{"compound": "ZnO(0001) (wurtzite, hydroxylated, 5.6 bridging OH per nm²)", "system": "reaction O-H* + O-ZnMe* → (O)2Zn* + CH4 (later ligand exchange; following O-H* + ZnMe2 → O-ZnMe* + CH4; the grafted Zn is bonded to one O and one OH of the surface), A_cell = 1.08 nm²", "method": "r2SCAN+rVV10", "remark": "may be largely strain; the polar slab has an unscreened field", "length of the new Zn-O bond in the product [Å]": 1.91}
{"compound": "(101)-oriented alpha-cristobalite SiO₂ with a silanol number of 4.9 OH/nm2 (all single silanols)", "system": "reaction B-O-H* + ZnEt2 → B-O-ZnEt* + C2H6 (next cycle's ligand exchange; following O-H* + BCl3 → O-BCl2* + HCl and then O-BCl2* + H2O → O-BCl(OH)* + HCl and then O-BCl(OH)* + H2O → O-B(OH)2* + HCl; the grafted B is bonded to one O of the surface), A_cell = 1.63 nm²", "method": "r2SCAN+rVV10", "length of the new Zn-O bond in the product [Å]": 1.85}